At the r2SCAN level, a neutral magnesium interstitial (Mg$_\text{i}$) in intermetallic Mg$_{5}$Al$_{9}$ (space group R-3m) (calculated in a cell of 56 atoms) shows a N(E) within ~0.4 eV of E$_{F}$ of 0.372 states/eV per atom.

According to HSE06, a neutral silver antisite on the zirconium site (Ag$_\text{Zr}$) in intermetallic Zr$_{2}$AgAl$_{2}$ (space group P4/mbm) (calculated in a cell of 40 atoms) has a N(E) within ~0.4 eV of E$_{F}$ of 0.389 states/eV per atom.

At the r2SCAN+D3(BJ)-ATM+SOC level, Au substituting for Ag (next to 10 Ag and 2 Pd) in Pd2Ag7 (space group P-31m) (1 in 21) (remark: doubtful) shows a N(E) within ~0.4 eV of E$_{F}$ of 0.335 states/eV per atom.

At the PBEsol level, a neutral helium interstitial (He$_\text{i}$) in intermetallic Zr$_{6}$AuGa (space group Pm-3) (calculated in a cell of 32 atoms) shows a N(E) within ~0.4 eV of E$_{F}$ of 0.822 states/eV per atom.

According to r2SCAN+D3(BJ)-ATM, a neutral Zn-on-Rh antisite in Rh4CuZnGa2 (space group P4/mmm) (32-atom cell) has a N(E) within ~0.4 eV of E$_{F}$ of 0.462 states/eV per atom.

At the LDA level, Cu substituting for Ag in B11 TiAg (space group P4/nmm) (1 in 16) shows a N(E) within ~0.4 eV of E$_{F}$ of 0.609 states/eV per atom.

According to r2SCAN+SOC, intermetallic Nb$_{2}$MoNi (space group P4/mmm) has a N(E) within ~0.4 eV of E$_{F}$ of 0.907 states/eV per atom.

According to SG4, a neutral barium antisite on the lanthanum site (Ba$_\text{La}$) in BaLa$_{2}$Se$_{3}$ (barium lanthanum selenide) (space group P-3m1) (calculated in a cell of 24 atoms) has a N(E) within ~0.4 eV of E$_{F}$ of 0.398 states/eV per atom.

At the HSE06 level, a neutral titanium antisite on the cobalt site (Ti$_\text{Co}$) (site 2 of 2) in intermetallic TiCo$_{4}$Al$_{5}$ (space group P4/mmm) (calculated in a cell of 40 atoms) shows a N(E) within ~0.4 eV of E$_{F}$ of 0.346 states/eV per atom.

At the LDA level, Zr$_{5}$Pb$_{3}$O (zirconium lead oxide) (space group P6$_{3}$/mcm) shows a N(E) within ~0.4 eV of E$_{F}$ of 0.551 states/eV per atom.

At the LDA level, La6As2P3S (space group P-1) shows a N(E) within ~0.4 eV of E$_{F}$ of 0.205 states/eV per atom.

According to r2SCAN, a substitutional gold impurity at the molybdenum site (Au$_\text{Mo}$) (11-fold site) in intermetallic Mo$_{3}$Al$_{8}$ (space group C2/m) (dopant: Au, 16.7%) has a N(E) within ~0.4 eV of E$_{F}$ of 0.286 states/eV per atom.

According to r2SCAN+SOC, Mg substituting for Sc in rock-salt ScS (space group Fm-3m) (1 in 16) has a N(E) within ~0.4 eV of E$_{F}$ of 0.476 states/eV per atom.

According to TPSS, ZrTaTiWC4 (space group Cm) has a N(E) within ~0.4 eV of E$_{F}$ of 0.348 states/eV per atom.

According to HSE06, a neutral missing silicon atom (v$_\text{Si}$) (site 6 of 7) in Ti$_{3}$WGeSi$_{7}$ (space group P2) (calculated in a cell of 36 atoms) has a N(E) within ~0.4 eV of E$_{F}$ of 0.296 states/eV per atom.

According to optB88-vdW, a substitutional phosphorus impurity at the palladium site (P$_\text{Pd}$) in kotulskite (PdTe) (substitution level 1/16) has a N(E) within ~0.4 eV of E$_{F}$ of 0.541 states/eV per atom.

At the BEEF-vdW level, HfTa$_{2}$Nb$_{3}$N$_{6}$ (hafnium tantalum niobium nitride) (space group P-6m2) shows a N(E) within ~0.4 eV of E$_{F}$ of 0.231 states/eV per atom.

According to AM05, a substitutional copper impurity at the aluminum site (Cu$_\text{Al}$) in MoSi2-type Au$_{2}$Al (substitution level 1/9) has a N(E) within ~0.4 eV of E$_{F}$ of 0.248 states/eV per atom.

At the LDA level, a neutral missing platinum atom (v$_\text{Pt}$) in PtPd$_{4}$Se$_{8}$ (platinum palladium selenide) (space group R-3m) (calculated in a cell of 52 atoms) (remark: doubtful) shows a N(E) within ~0.4 eV of E$_{F}$ of 0.430 states/eV per atom.

According to HSE06, a neutral missing molybdenum atom (v$_\text{Mo}$) in TaMo$_{2}$Si$_{6}$ (tantalum molybdenum silicide) (space group C222) (calculated in a cell of 36 atoms) has a N(E) within ~0.4 eV of E$_{F}$ of 0.242 states/eV per atom.

At the PBEsol level, a neutral copper interstitial (Cu$_\text{i}$) in intermetallic Ca$_{6}$Au$_{5}$Cu (space group Cmmm) (calculated in a cell of 36 atoms) shows a N(E) within ~0.4 eV of E$_{F}$ of 0.606 states/eV per atom.

At the r2SCAN+D3(BJ) level, a neutral indium antisite on the silver site (In$_\text{Ag}$) (site 3 of 8) in intermetallic AuAg$_{8}$In$_{3}$ (space group P3m1) (calculated in a cell of 48 atoms) (remark: doubtful) shows a N(E) within ~0.4 eV of E$_{F}$ of 0.236 states/eV per atom.

At the PBEsol+SOC level, intermetallic PuRh$_{3}$ (space group R-3m) (remark: doubtful: a missing or small moment may come from starting with too little spin, or none) shows a N(E) within ~0.4 eV of E$_{F}$ of 2.280 states/eV per atom.

At the r2SCAN level, BaMgAgGe2 (space group I-4m2) shows a N(E) within ~0.4 eV of E$_{F}$ of 0.262 states/eV per atom.

At the HSE06 level, a substitutional antimony impurity at the silicon site (Sb$_\text{Si}$) (site 4 of 5) in MoSi$_{5}$C$_{6}$ (space group P3m1) (substitution level 1/20) shows a N(E) within ~0.4 eV of E$_{F}$ of 0.138 states/eV per atom.

According to r2SCAN+rVV10, TiPdSi (space group P-62m) has a N(E) within ~0.4 eV of E$_{F}$ of 0.569 states/eV per atom.

According to optB88-vdW, a substitutional calcium impurity at the yttrium site (Ca$_\text{Y}$) (site 1 of 2) in Y$_{3}$C (yttrium carbide) (space group Immm) (substitution level 1/27) has a N(E) within ~0.4 eV of E$_{F}$ of 1.129 states/eV per atom.

According to r2SCAN, YPt5As (space group P4/mmm) has a N(E) within ~0.4 eV of E$_{F}$ of 0.250 states/eV per atom.

At the HSE06 level, intermetallic Ni$_{3}$Cu$_{3}$Al$_{2}$ (space group R3m) shows a N(E) within ~0.4 eV of E$_{F}$ of 0.358 states/eV per atom.

According to HSE06, Sr$_{2}$Si$_{3}$ (strontium silicide) (space group Cmcm) has a N(E) within ~0.4 eV of E$_{F}$ of 0.373 states/eV per atom.

At the MS1 level, a neutral missing magnesium atom (v$_\text{Mg}$) (10-fold site) in intermetallic Mg$_{4}$Au$_{2}$In (space group R-3m) (calculated in a cell of 28 atoms) shows a N(E) within ~0.4 eV of E$_{F}$ of 0.323 states/eV per atom.

At the PBEsol level, La4PAsSb2 (space group P2/m) shows a N(E) within ~0.4 eV of E$_{F}$ of 0.232 states/eV per atom.